Computed values

Crystal & Case & Functional & Remark & PDOS of cation plane 7 at the Fermi level [per eV per cation] & PDOS of cation plane 8 at the Fermi level [per eV per cation] \\
\hline
a shorted capacitor of wurtzite Al0.67Sc0.33N (0001) between Pt(111) electrodes & 8 cation planes thick, ordered alloy with zigzag chains of the rarer cation, fcc Pt strained to fit the film, abrupt single-domain model, polarized from bottom to top, with one added N atom in the bottom electrode, one per 55 Å², neutral cell, planes counted from the interface that the polarization points away from & r²SCAN+rVV10 & not checked against measurements & 0.010 & 0.018 \\